Computed values

At the LDA level, Zr2RuZn (No. 123) shows a density of states within about 0.2 eV of the Fermi level of 0.526 states/eV per atom. According to r2SCAN+SOC, LaRh2B2O (No. 139) (+3% [110]/[001] shear strain) has a density of states within about 0.2 eV of the Fermi level of 0.336 states/eV per atom, an energy relative to the unstrained cell of 3.285 meV/atom and a shear stress of 2.760 GPa.